DFT results

| formula | symmetry | system | method | remark | result |
|---|---|---|---|---|---|
| α-quartz SiO2 | P3221 | Mg on Si's site next to a vacancy of O, net spin 0 μB at charge +2 and 1 μB at charge +1, in a metastable form at charge +1 | HSE06 | it has rearranged away from the named sites; a lower electronic state was found; an unsure charge correction; the carrier changes its orbital on the way; one vibration describes it poorly; such barriers missed their lab check, and real ones can be far lower | Marcus capture barrier (electron capture at charge +2) 0.27 eV; classical capture barrier from the configuration-coordinate curves (hole capture at charge +1) 0.57 eV; Marcus capture barrier (hole capture at charge +1) 0.29 eV |
| dissociation of [Y(C6H6O7)(H2O)5]⁺ into [Y(C6H5O7)(H2O)5] and H⁺ in aqueous solution | - | ligand, in any protonation state: citrate | r2SCAN-D4/SMD//B3LYP-D4 with no outer waters and a literature proton hydration energy | the same calculation in ωB97M-V/SMD missed its lab check; the method's mean absolute error on like measurements is 4.0 log units | pKa at 25 °C 2.2 |
| an N vacancy near the interface of Si3N4 on the polar faces of GaN | - | 1.4 Å into the GaN from interface 1, the Ga face, (0001), of GaN against Si3N4 | HSE06 | one site in one model; a metastable level; the defect moves or rebonds away from this site; this method missed its lab check | transition level above valence band of GaN (0/-1) 2.17 eV |
| α-aluminum(III) oxide | - | Rh_Al defect, charge -3, spin 1/2, about C1 symmetry, nucleus: O with 4 Al at 1.85 to 2.00 Å, 2.97 Å from the atom with the most spin | r2SCAN on HSE06 geometries | this charge is never the stable one | quadrupole coupling eQVzz/h of ¹⁷O 2.11 MHz; net spin on the atom (in its Voronoi cell) 0.024 electrons |
| diamond(100)-(2×1), with one H on each dimer atom | - | etch step H2O2(g) → H2O (near the surface, with no covalent bond to it) + O (on a further C and a further H), with the surface's C-H parted (the first reaction of H2O2 near the C-C back bond of (*C)2(*CH)CH), 1.01 nm² cell | HSE06-D3(BJ)//r2SCAN+rVV10 | r2SCAN+rVV10 missed its lab check on barriers; another bond may react more easily; its electronic state is in doubt | activation barrier (from the adsorbed state) 1.83 eV; transition-state energy (relative to the separated reactants) 1.65 eV; reverse barrier 4.78 eV; overall barrier (largest rise from any state to a later one) 1.83 eV |
| bare tetragonal SrTiO3(001), TiO2-ended | - | etch step CCl4(g) → CCl3 (on 2 Ti) + Cl (on 1 Ti), where the CCl3 is held only through its Cl, with no bond from its C to the surface (CCl4 breaking its C-Cl bond), 1.21 nm² cell | transition-state theory on RPBE//r2SCAN+rVV10 | not checked against measurements; a spin crossing wasn't calculated; the saddle may be that of another motion | log10 of the rate of crossing the barrier in s⁻¹ (from the gas at 1 Torr, per free site, 25 °C) -15.7; log10 of the rate of crossing the barrier in s⁻¹ (from the gas at 1 Torr, per free site, 250 °C) -7.7; log10 of the rate of crossing the barrier in s⁻¹ (from the gas at 1 Torr, per free site, 600 °C) -3.2 |
| reaction Ru(PhEt)(chd)* → Ru(cyclo[CH2CHCHCHCHCH])(PhEt)* + H* on Ru(10-15) precovered with 5.9 NH per nm² | - | 1.69 nm² cell, PhEt: ethylbenzene, chd: 1,3-cyclohexadiene | RPBE//rev-vdW-DF2 | the barrier may be far too high, as the path may not begin at the reactant's lowest pose; the layer rearranges into a higher form than its reference, and a lower one may exist; the search may have missed a lower arrangement of the layer; the barrier may be too low, as DFT didn't follow the whole path; the clean surface was searched harder than the layer | energy of the transition state less that on the clean surface, both relative to the gas 3.49 eV |
| reaction SiH2I2* → SiH2I* + I* on Ni/Si-terminated NiSi(111) with 1.9 dmap (1-dimethylamino-2-propoxide) per nm² preadsorbed | - | 1.54 nm² cell, dmap: 1-dimethylamino-2-propoxide | rev-vdW-DF2 | not checked against measurements; the layer has a lower arrangement that the search missed | reaction energy (each species adsorbed separately) -1.45 eV |
| rutile titanium(IV) oxide | - | Tc_Ti defect, net spin 3 μB at charge 0 and 2 μB at charge -1 | HISS | depends on the cell's size | mass-weighted displacement ΔQ between the charge states (0/-1) 1.64 amu^½ Å; largest displacement of an atom between the charge states (0/-1) 0.12 Å |
| the reaction SiBrI3* → SiI3* + Br* on Si-terminated ZrSi2(021) (axes c < a < b) | - | - | harmonic transition-state theory on RPBE//rev-vdW-DF2 | the surface itself rearranges; only an estimate, as no saddle converged | log10 of the backward rate constant in s⁻¹ (300 °C, per site at unit coverages) -5.3; log10 of the reaction probability per collision from the gas (300 °C) -14.6 |
| AlN (aluminium nitride) | - | (Sc_Al–S_N) defect complex, charge 0, spin 1/2, about Cs symmetry, nucleus: N with 4 Al at 1.87 to 1.91 Å, 5.34 Å from the atom with the most spin | r2SCAN on HSE06 geometries | rough, as it's sensitive to the k-mesh; in a test radical the isotropic part was over 25% off the all-electron value | isotropic ¹⁴N hyperfine coupling a 5.32 MHz; axial ¹⁴N hyperfine coupling b (A∥ = a + 2b) 0.18 MHz |
| 4H-carborundum | - | vanadium at the Si position next to B at the C position, in its lowest form at each charge | r2SCAN | not checked against measurements | lowest principal value of the elastic dipole (positive if it expands the crystal) (charge -1, Fermi level at the valence band top) 7.7 eV; middle principal value of the elastic dipole (positive if it expands the crystal) (charge -1, Fermi level at the valence band top) 12.9 eV; highest principal value of the elastic dipole (positive if it expands the crystal) (charge -1, Fermi level at the valence band top) 14.8 eV |
| aniline adsorbed on bare zinc-blende ZnS(110) | - | coverage 0.82 per nm², intact | ωB97M-V//r2SCAN+rVV10 | the same calculation in r2SCAN+rVV10 missed its lab check | adsorption energy (negative if bound) -1.41 eV |
| monoclinic HfO2(-111), initially bare, with 0.8 HBr per nm² added | - | recoil ejection of H from the surface, kick along the outward normal to the H atom, which has 1 H-O bond to the surface and lies 0.39 Å below the highest atom, 1.31 nm² cell at 0 K | r2SCAN molecular dynamics | not checked against measurements; from the kinematics of one elastic head-on hit from behind, so not a sputtering threshold | minimum He ion energy to give the threshold recoil 8.64 eV; minimum Ne ion energy to give the threshold recoil 30.7 eV; minimum Ar ion energy to give the threshold recoil 57.9 eV; minimum Kr ion energy to give the threshold recoil 118 eV; minimum Xe ion energy to give the threshold recoil 184 eV; minimum electron energy to give the threshold recoil 2.55 keV |
| β-trisilicon tetranitride | - | Rh_i defect, charge -3, atom: Rh with 4 Si at 2.32 to 2.46 Å and 7 N at 2.60 to 2.94 Å, part of the defect | r2SCAN ΔSCF | such values missed their lab check, which had only other elements; metastable, as the same atoms form a lower defect | core-level Rh 3d binding-energy shift (relative to interstitial Rh at charge -1) 0.63 eV; initial-state part of the Rh 3d shift (relative to interstitial Rh at charge -1) 0.49 eV; final-state (screening) part of the Rh 3d shift (relative to interstitial Rh at charge -1) 0.14 eV |
| Mo (molybdenum) | Im-3m | periodically ordered alloy containing 1 Ga_Mo per 16 Mo lattice sites, neutral Mo15Ga cell of symmetry Pm-3m, in tension along [100], other stresses relaxed | RPBE | - | true tensile stress (at 1% tensile strain) 2.98 GPa; true tensile stress (at 2.5% tensile strain) 7.13 GPa; true tensile stress (at 5% tensile strain) 13.2 GPa; true tensile stress (at 7.5% tensile strain) 18.0 GPa; true tensile stress (at 10% tensile strain) 21.2 GPa; true tensile stress (at 12.5% tensile strain) 22.3 GPa |
| Si(100)-(2×1) with H-saturated dimers (1 H on each dimer Si) | - | one impact of a neutral 50 eV Ar atom, incident at 55° from the normal, on a line that passes 1.07 Å from H 1.4 Å above the top and 1.85 Å from Si at the top, slab at 0 K, depths below the host's highest atom, negative above it | r2SCAN molecular dynamics | one trajectory, not a mean | depth of the projectile (at 0.8 fs) -3.02 Å; depth of the projectile (at 5 fs) -2.65 Å; depth of the projectile (at 9.2 fs) -2.27 Å; depth of the projectile (at 13.5 fs) -1.90 Å; depth of the projectile (at 18.2 fs) -1.51 Å; depth of the projectile (at 23.1 fs) -1.11 Å |
| amorphous oxide of Ga and Zn in the atomic ratio 5:1 | - | Ga atom (bonded to 4 O; 3.27 Å from the defect) at interstitial H (charge -1; as H on metal; nearest metals Zn at 1.7 Å, Ga at 1.7 Å, Ga at 2.6 Å, Ga at 2.6 Å and Ga at 3.3 Å) | r2SCAN | not checked against measurements; a learned potential made the glass; usually not the lowest form at this charge; without the cell's charged background, about 0.2 eV higher per unit of positive charge; with the core hole its sign may differ | initial-state Ga 1s binding-energy shift (relative to its element's mean in the defect-free film) -0.14 eV; initial-state Ga 1s binding-energy shift (relative to the same atom without the defect) -0.16 eV |
| amorphous phase of In-Ga-Zn-O with 1:2:1 cation stoichiometry | - | Ga atom (bonded to 4 O at 1.81 to 1.95 Å), defect-free, quenched sample 5 | r2SCAN | such values missed their lab check; a learned potential made the glass | quadrupole coupling C_Q of ⁷¹Ga 23.2 MHz; field-gradient asymmetry η 0.63 |
| clean Al(111) single-crystal surface | - | ordered monolayer of the alcohol C10H5F17O (R-OH → RO* + ½ H2, R = 1H,1H,2H,2H-perfluorodecyl), 2.9 molecules per nm², 1 per cell | r2SCAN+rVV10 on rev-vdW-DF2 geometries | not checked against measurements | work function of the uncoated surface 4.13 eV |
| Mg segregated to the coincidence interface between Mo(110) and TiN(001) | - | one solute atom per 0.84 nm², matched at 12:10 surface cells, rotated by 26.2°, TiN strained by -1.9% and -4.1% | r2SCAN | this method missed its lab check; an idealized interface, with no sites tried inside the TiN; the fracture surfaces are metastable | Rice-Wang change in the work of separation per solute atom (negative if embrittling) (solute on the Mo fracture surface) -1.37 eV; change in the work of separation per area (solute on the Mo fracture surface) -0.26 J/m² |
| amorphous oxide of In and Ga in the atomic ratio 1:5 | - | Ga atom (bonded to 4 O; 3.61 Å from the defect) at an O vacancy (charge +2; the missing O was bonded to 1 In and 2 Ga; nearest metals Ga at 2.1 Å, Ga at 2.4 Å, In at 2.5 Å, Ga at 3.6 Å and Ga at 3.6 Å) | HSE06 on r2SCAN geometries | such values missed their lab check; a learned potential made the glass; includes a lasting rearrangement of the glass | quadrupole coupling C_Q of ⁷¹Ga -22.2 MHz |
| La2Si2O7 in non-crystalline form | - | reaction Si-O + NH3 → Si-NH2 + H-O of one molecule with one Si-O bond, at one 1.64 Å bond picked for a low product, with the attacked Si bonded to 4 O, and the leaving O to 1 Si and 2 La at angles of 86° and 165° to the bond | PBE0-D3(BJ) on r2SCAN+rVV10 geometries | barely checked against measurements; a learned potential made the glass; other bonds change too; probably about 0.2 eV too low, to judge by coupled cluster on molecules; the search is unsure in glasses with a metal; includes the molecule's move from another atom, where it may react more easily | activation barrier (from the molecule's lowest state beside the bond) 2.88 eV |
| SiH2I2 adsorbed on Si-terminated C54-TiSi2(111) precovered with 5.9 I per nm² | - | 1.36 nm² cell | rev-vdW-DF2 | this method missed its lab check on clean surfaces; the layer has a lower arrangement that the search missed | adsorption energy (negative if bound) -0.52 eV |
| amorphous In-Ga oxide (In:Ga = 1:2) | - | O atom (bonded to 1 In and 2 Ga; 2.94 Å from the defect) at an O vacancy with two H 3.5 and 4.1 Å away (charge 0; as two H on metals; the missing O was bonded to 1 In and 2 Ga; the metals nearest to the vacant site are Ga at 2.0 Å, In at 2.0 Å, Ga at 2.3 Å, In at 3.0 Å and In at 3.5 Å) | HSE06 on r2SCAN geometries | such values missed their lab check; a learned potential made the glass | quadrupole coupling C_Q of ¹⁷O 5.87 MHz |
| NbSi2 (niobium disilicide) | P6_222 | Ag in solid solution, rich limits set by the pure elements or spontaneous vacancies, ignoring other compounds | optB86b-vdW on r2SCAN geometries | the same calculation in r2SCAN missed its lab check; this route is in doubt | equilibrium activation energy of diffusion by Nb vacancies, from its most stable site (Nb-rich) 10.50 eV; equilibrium activation energy of diffusion by Nb vacancies, from its most stable site (Si-rich) 6.51 eV |
| amorphous oxide of In and Zn in the atomic ratio 1:5 | - | O atom (bonded to 2 In and 2 Zn; 3.06 Å from the defect) at interstitial H (charge +1; as a hydroxyl; nearest metals Zn at 2.3 Å, Zn at 2.4 Å, In at 2.5 Å, In at 2.7 Å and Zn at 2.9 Å) | r2SCAN | not checked against measurements; a learned potential made the glass; without the cell's charged background, about 0.2 eV higher per unit of positive charge; with the core hole its sign may differ | initial-state O 1s binding-energy shift (relative to its element's mean in the defect-free film) 0.14 eV; initial-state O 1s binding-energy shift (relative to the same atom without the defect) -0.02 eV |
| the transition state for diffusion of B into the Mo/Si-terminated tetragonal MoSi2(110) surface | - | 1.9 B atoms/nm², between its most stable site on the surface and that up to 2.15 Å deep | rev-vdW-DF2 | the highest saddle may be that of a move along the surface; the saddle leads to a state with a displaced host atom | vibrational frequency of B in the fixed host (lower of two modes across the path) 286 cm⁻¹; vibrational frequency of B in the fixed host (higher of two modes across the path) 909 cm⁻¹ |
| BP (F-43m) with 6.25% of the B atoms replaced by Sn (2.7×10²¹ cm⁻³) | - | periodic array of neutral dopants, at the undoped r2SCAN lattice, no spin-orbit coupling | LAK on r2SCAN geometries | not checked against measurements | Fermi level above the conduction band edge (undoped host with as many electrons in rigid bands) 0.460 eV; density of states at the Fermi level (undoped host with as many electrons in rigid bands) 9.4e+21 per eV per cm³ |
| Si vacancy near the interface of nitrided SiO2 on Si(110) | - | 8.4 Å into the Si from interface 1, at a site bonded to 4 Si | HSE06 | one site in one model; this method missed its lab check | vertical level above valence band of Si (charge 0 to -1) 0.98 eV; relaxation energy after the vertical transition (charge 0 to -1) 0.21 eV; vertical level above valence band of Si (charge -1 to 0) 0.59 eV; relaxation energy after the vertical transition (charge -1 to 0) 0.18 eV; mass-weighted displacement ΔQ between the charge states (0/-1) 4.0 amu^½ Å |
| amorphous Ga2O3 | - | H atom (neighbours Ga at 1.78 Å (which has 4 O), Ga at 1.78 Å (4 O); nearest O at 2.57 and 2.58 Å) at an O vacancy holding one H (charge +1; as H on metal; the missing O was bonded to 3 Ga; nearest metals Ga at 1.8 Å, Ga at 2.2 Å, Ga at 2.3 Å, Ga at 3.1 Å and Ga at 3.6 Å) | r2SCAN | such values missed their lab check, which had only other elements; a learned potential made the glass | quadrupole coupling C_Q of ²H 0.065 MHz; field-gradient asymmetry η 0.18 |
| Be (beryllium) | P6_3/mmc | in tension along [10-10], other stresses relaxed | PBEsol | not checked against measurements | engineering tensile strain at the peak stress 20 % |